r2SCAN gives a Ga atom (bonded to 4 O; 3.15 Å from the defect) at an O vacancy holding one H (charge +1; as H on metal; the missing O was bonded to 3 In; nearest metals In at 2.0 Å, In at 2.1 Å, In at 2.5 Å, Ga at 3.2 Å and In at 3.5 Å) in amorphous In-Ga oxide (In:Ga = 1:1) (remark: not checked against measurements; a learned potential made the glass; without the cell's charged background, about 0.2 eV higher per unit of positive charge; with the core hole its sign may differ) a Ga 1s binding energy shift in the initial-state approximation, relative to the Ga mean in the pristine film of 0.32 eV and an initial-state Ga 1s core-level binding energy shift relative to the same atom in the defect-free structure of 0.07 eV.

r2SCAN gives a Ga atom (bonded to 4 O; 3.61 Å from the defect) at an O vacancy holding one H (charge -1; as H on metal; the missing O was bonded to 2 In and 2 Zn; nearest metals Zn at 1.5 Å, In at 2.1 Å, In at 2.2 Å, Zn at 2.4 Å and In at 3.4 Å) in In-Ga-Zn oxide (amorphous, 2:1:1 metal atomic ratio) (remark: not checked against measurements; a learned potential made the glass; it may ionize in a larger cell; metals trap two of the electrons, and in HSE06 such forms are almost never as stable as charge +1; without the cell's charged background, about 0.2 eV higher per unit of positive charge; with the core hole its sign may differ) a Ga 1s binding energy shift in the initial-state approximation, relative to the Ga mean in the pristine film of -0.14 eV and an initial-state Ga 1s core-level binding energy shift relative to the same atom in the defect-free structure of -0.07 eV.